Calculated properties

[LAK on r²SCAN geometries] non-crystalline Ga-Zn oxide of metal composition Ga:Zn = 1:5, O atom (bonded to 3 Zn; to 4 Zn without the defect; 1.71 Å from the defect) at interstitial H (charge +1; as a hydroxyl; nearest metals Zn at 2.4 Å, Zn at 2.4 Å, Zn at 2.6 Å, Zn at 2.8 Å and Zn at 2.8 Å) (remark: such values missed their lab check; a learned potential made the glass; includes a lasting rearrangement of the glass): ¹⁷O QCC (C_Q) = 3.94 MHz
[ωB97X-D3(BJ)] gaseous WF3Cl2, name: dichlorotrifluorotungsten: largest Cl–W–F bond angle = 175 deg, smallest angle between two W–F bonds at the same W atom = 88 deg, max. bond angle F-W-F = 135 deg
[r²SCAN] melt-quenched amorphous InGaZnO4 (quench rate 3 K/ps), In atom (neighbours O at 2.07, 2.19, 2.22, 2.29 and 2.38 Å; nearest metal Ga at 2.84 Å; 1.95 Å from the defect) with the most spin in its sphere at an O vacancy (charge +1; the missing O was bonded to 1 In, 1 Ga and 1 Zn; nearest metals Ga at 1.6 Å, Zn at 1.8 Å, In at 2.0 Å, Zn at 3.4 Å and In at 3.4 Å) (remark: not checked against measurements; a learned potential made the glass; this method's Ga and In couplings were 30 to 70% too small in two measured radicals; the isotropic part lacks core polarization; this form is never the stable one in HSE06): isotropic ¹¹⁵In HFCC = 2368 MHz, smallest-magnitude principal value of the ¹¹⁵In hyperfine tensor = 2310 MHz, A_mid(¹¹⁵In) (hyperfine principal value of intermediate magnitude) = 2314 MHz, ¹¹⁵In hyperfine coupling tensor principal component (largest in magnitude) = 2479 MHz
[HSE06] 2H-WS2 [P6_3/mmc, No. 194], Ru_W defect: emission FWHM at room temperature for electron capture in charge state +1 = 0.24 eV
[LC-ωPBE-D3(BJ)/SMD//B3LYP-D4 with no outer waters] aqueous equilibrium [Ce(H2O)9]⁴⁺ + C2H3O2⁻ ⇌ [Ce(C2H4O2)(OH)(H2O)7]³⁺ + H2O, ligand, in any protonation state: acetate (remark: the same calculation in ωB97M-V/SMD missed its lab check; the method's mean absolute error on like measurements is 8.8 log units): log10 of the complex formation constant at 25 °C = 16.4
[BEEF-vdW on rescaled rev-vdW-DF2 geometries] Hf in place of one Ni atom 0.7 Å below the Si-terminated NiSi2(111) surface (remark: the same calculation in rev-vdW-DF2 missed its lab check on pure metals; reference state: a whole plane shifted sideways, so it may depend on the slab's size; reference state: metastable, as a structure with a displaced host atom lies lower): segregation energy relative to the equivalent site 3.8 Å below the surface (negative if this site is favored) = -1.24 eV
[r²SCAN+rVV10 with HSE06 band edges] cristobalite-like GeSe2 [I-42d], P on Se's site, in the growth that favours it most, with chemical potentials relative to the elements of -0.03 eV for P and -0.42 eV for Se (remark: the defect may not keep this charge in a larger cell; not checked against measurements): formation energy (charge +2, Fermi level at VBM) = 1.30 eV
[HSE06 at r²SCAN's lattice] β-Ga2O3 [C2/m], C on O's site next to interstitial H, charge +3, at a 3-fold site of O, C1 but nearly Cs symmetry, local vibrational mode: the 2nd highest of 5, a bend or wag of H across its bond to C: harmonic vibrational frequency = 1370 cm⁻¹
[ωB97X-D3(BJ)] transition state for the gas-phase silylation reaction Pt(CH3)2(CO)2 + SiH4 → Pt(SiH3)(CH3)(CO)2 + CH4, step 2 of the 2-step singlet mechanism: H-C internuclear distance for the bond formed in going from reactants to products = 1.57 Å, Mayer bond order of the new H–C bond made by the reaction = 0.41
[r²SCAN] Nd-doped polar orthorhombic HfO2 (Pca2₁) with Nd on 6.25% of cation sites and charge-compensating vacancies on 1.56% of O sites, stress-free, single Hf30Nd2O63 special quasirandom structure, collective polarization reversal through the nonpolar tetragonal intermediate (remark: the same calculation in r2SCAN+rVV10 missed its lab check; the tetragonal structure is distorted; real films switch at far lower fields): E_c (intrinsic, max. path slope, forward) = 18.1 MV/cm, intrinsic E_c from the steepest slope of the path (backward) = 13.3 MV/cm
[r²SCAN+rVV10 with PBEsol's Born charges and ε∞] perovskite SrTiO3 with 1 Y for Ti and 1 interstitial H in 4 formula units, lowest arrangement found, stress-free, space group P1, pseudocubic axes a ≤ b ≤ c, single domain at 0 K and fixed strain (remark: this method missed its lab check; the cell is polar, so this may be a frozen ferroelectric's response; omits the quantum motion that keeps real SrTiO3 non-polar): lowest principal value of the static dielectric constant κ = 22.5, middle eigenvalue of ε_static = 61.5, largest principal component of the total (electronic + ionic) static dielectric tensor = 80.5
[ωB97M-V/SMD//B3LYP-D4 with no outer waters] aqueous conversion of [Cu(C2H5O7P2)(OH)(H2O)2]²⁻ (square pyramidal, doublet, ligand bound by 2 phosphoryl O, protonated at alcohol O and phosphoryl O) to [Cu(C2H5O7P2)(OH)(H2O)2]²⁻ (square planar, doublet, ligand bound by 1 phosphoryl O, protonated at alcohol O and phosphoryl O), ligand, in any protonation state: 1-hydroxyethane-1,1-diphosphonate (remark: not checked against measurements): ΔG°(25 °C) = 21.1 kJ/mol
[B3LYP-D4/C-PCM] first intermediate in the aqueous cleavage of the Si-O bond of Si(OSiH3)2(OH)-OSiH3 (a cluster model of SiO2) by H3PO4 with H3O⁺, 3 further explicit waters, etchant at 1 mol/L, its parts already together, associative path; at this point: adduct: r(Si–O_leaving) = 1.650 Å
[HSE06 on r²SCAN geometries] amorphous In-Ga-Zn oxide (In:Ga:Zn = 1:3:6), O vacancy (charge +1; the missing O was bonded to 2 Ga and 1 Zn; nearest metals Ga at 1.7 Å, Zn at 2.6 Å, Zn at 3.1 Å, Ga at 3.2 Å and Zn at 3.5 Å) (remark: not checked against measurements; a learned potential made the glass; this form is never the stable one in HSE06): square root of the second central moment of the full EPR spectrum due to In, Ga and H hyperfine interactions = 139.1 mT, RMS field spread σ_B of the whole In, Ga and H EPR hyperfine pattern about its center of gravity (largest single-nucleus contribution excluded) = 25.1 mT, PR_spin (fraction of cell, ≈150 atoms) = 0.021
[B2GP-PLYP-D3(BJ)//ωB97X-D3(BJ)] the gas-phase dissociative electron attachment e⁻ + WCl5(NHMe) → WCl4(NHMe)⁻ + Cl (remark: not checked against measurements): thermodynamic threshold (T = 0 K) = -0.53 eV
[scalar-relativistic PBE0] isolated system of one neutral manganese atom and one neutral indium atom, lowest electronic state found, relative to the separated-atom limit (remark: not checked against measurements): interaction energy at a separation of 1.3 Å = 45.47 eV, interaction energy at a separation of 1.4 Å = 30.41 eV, interaction energy at a separation of 1.5 Å = 19.98 eV, interaction energy at a separation of 1.6 Å = 13.13 eV, interaction energy at a separation of 1.8 Å = 5.574 eV, interaction energy at a separation of 2 Å = 2.242 eV
[GGA-PBEsol] zinc blende Zn0.67Mg0.33O with uncompensated vacancies on 6.25% of the O sites, fully relaxed, single Zn32Mg16O45 SQS (remark: not checked against measurements): relative energy with respect to the wurtzite phase = 24.6 meV per formula unit
[BEEF-vdW on rev-vdW-DF2 geometries] bare Cu(111), ordered monolayer of the phosphonic acid C11H26NO3P (R-PO(OH)2 → RPO3H* + ½ H2, R = 11-aminoundecyl), 3.64 molecules per nm², 1 per cell (remark: not checked against measurements): ΔE_rxn per molecule (vs uncoated surface + gas, negative if favourable) = -1.48 eV, work function of the surface without the monolayer = 4.99 eV
[r²SCAN] non-crystalline In-Ga oxide of metal composition In:Ga = 3:1, In atom (bonded to 4 O; 3.72 Å from the defect) at interstitial H (charge -1; as H on metal; nearest metals In at 1.9 Å, In at 2.0 Å, In at 3.2 Å, In at 3.4 Å and In at 3.5 Å) (remark: such values missed their lab check, which had only other elements; a learned potential made the glass; usually not the lowest form at this charge): C_Q(¹¹⁵In) = -347 MHz, EFG asymmetry parameter η = 0.06
[rev-vdW-DF2] CH3O adsorbed on Mo(110): shortest O–Mo bond length between adsorbate and surface = 2.13 Å, intra-adsorbate C–H bond length = 1.10 Å, intra-adsorbate C–O bond length = 1.45 Å
[RPBE] O vacancy in the interfacial region of orthorhombic Hf0.5Zr0.5O2(100) on amorphous SiO2, 0.6 Å into the amorphous SiO2 from interface 1, total charge 0, reaction: among the atoms of the O vacancy + H2, a step that breaks Zr-H, Hf-H and Si-H and forms Zr-H, Hf-H and Si-H (remark: one path at one site in one model; a more direct path may be much lower; not checked against measurements): forward energy barrier = 1.29 eV, reverse barrier = 1.29 eV
[HSE06 on r²SCAN geometries] amorphous In-Ga-Zn oxide (In:Ga:Zn = 3:1:1), In atom (bonded to 5 O; 3.13 Å from the defect) at interstitial H (charge +1; as a hydroxyl; nearest metals Zn at 2.4 Å, In at 2.6 Å, Ga at 2.7 Å, In at 3.1 Å and In at 3.1 Å) (remark: such values missed their lab check, which had only other elements; a learned potential made the glass; the sign means little, as η is near 1): C_Q(¹¹⁵In) = -249 MHz
[transition-state theory on r²SCAN+rVV10] hydrogenated a-SiCN containing 39 atom % H (Si36N22C28H54 supercell), reaction Si-N + H2S → Si-SH + H-N of one molecule with one Si-N bond, one representative 1.75 Å bond, attacked Si coordinated by 1 N and 3 C, leaving N by 3 Si at 119° and 143° to that bond (remark: not checked against measurements; the glass is a bond-switching model; may be several orders of magnitude too high; no tunnelling or back reaction): base-10 logarithm of the unimolecular rate constant in s⁻¹ for reaction of the pre-reactive complex at 25 °C = -24.2, log10 of the rate in s⁻¹, normalized per bond, at the equilibrium gas loading for 1 bar and 25 °C = -29.1
[PBEsol with a finer k-mesh on r²SCAN+rVV10 geometries] a shorted capacitor of tetragonal (P4mm) PbTiO3 (001) between RuO2-ended SrRuO3(001) electrodes, 25 cation planes thick, ending in PbO, cubic perovskite SrRuO3 strained to fit the film, abrupt single-domain model (remark: the same calculation in r2SCAN+rVV10 missed its lab check; carriers spilled into the film in r2SCAN+rVV10, so barriers and fields reflect a pinned band edge, not the interface; includes any change in the interface's bonding): electron barrier change ΔΦ_n upon polarization switching (away from the electrode minus toward it) = 1.11 eV